First-principles data

We ran r2SCAN+rVV10 on tetragonal NaBF4 (I41/a) and found that its magnetic moment is 0.00 μB per atom. When orthorhombic SrNi2Ge (Cmcm) is calculated with r²SCAN, the magnetic moment is 0.00 μB per atom. When Ti2NbAl (Cmcm) is calculated with r²SCAN, the magnetic moment is 0.00 μB per atom. When Ni6SnSe2 (I-4m2) is calculated with r2SCAN+rVV10 (remark: the magnetic order is undecided), the magnetic moment is 0.04 μB per atom.